formula; symmetry; system; functional; remark; energy difference ΔE with respect to the Cm arrangement having 33% dissimilar-atom pairs [meV/atom]
Mg3HgZn2S6; P1; P1-type order, 47% pairs of dissimilar atoms; HSE06; doubtful: it includes the strain energy of another functional's geometry; -0.791
SiSbTe3; Cm; Cm-type order, 63% pairs of dissimilar atoms; PET-OMat-S (machine-learned potential); doubtful: it includes the strain energy of another functional's geometry; -4.908